formula	space group	case	functional	remark	result
ScPb₂TaO₆	Amm2, No. 38	indium substituting for lead, on 1 of 8 sublattice sites	r2SCANh	-	computed ε(lowest unoccupied) − ε(highest occupied) 1.512 eV; net spin magnetization integrated over the cell 1 μB; highest spin magnetic moment among all atomic sites 0.163 μB
Ge₂BiSbS₅	R3m, No. 160	-	HSEsol	-	computed ε(lowest unoccupied) − ε(highest occupied) 0.043 eV
As2Te3	C2/m	neutral Te vacancy (site 2 of 3), 30-atom cell	PBE+D3	doubtful	computed ε(lowest unoccupied) − ε(highest occupied) 0.000 eV
Ga₄Te₂SeS	P3m1, No. 156	neutral vacant tellurium site (site 1 of 2), supercell size: 32 atoms	PBE+D3(BJ)	-	computed ε(lowest unoccupied) − ε(highest occupied) 0.152 eV